{"formula": "bare CoSi2(111), ending in a Si-Co-Si trilayer", "case": "surface Co atom (bonded to 7 Si, and to Hf of the adsorbate; 0.6 Å below the adsorbate-free surface's top heavy atom; one of 3 alike) beside intact adsorbed Hf(NEtMe)4, coverage 0.91 per nm²", "xc": "r²SCAN ΔSCF on r²SCAN+rVV10 geometries", "remark": "its lab check passed, but had no case like this; its calibration, in a metal, may not carry over", "Co 2p3/2 binding energy (referenced to the Fermi level, calibrated to one measured line) [eV]": 778.37}
{"formula": "pristine cobalt (0001) substrate", "case": "surface Co atom (bonded to 9 Co, and to Cl of the adsorbate; 0.1 Å above the adsorbate-free surface's top heavy atom; one of 4 alike) beside intact adsorbed HfCl4, at a coverage of 1.19/nm²", "xc": "r²SCAN ΔSCF on r²SCAN+rVV10 geometries", "remark": "its lab check passed, but had no case like this; its calibration, in a metal, may not carry over; about the mean of a spin-split line", "Co 2p3/2 binding energy (referenced to the Fermi level, calibrated to one measured line) [eV]": 778.24}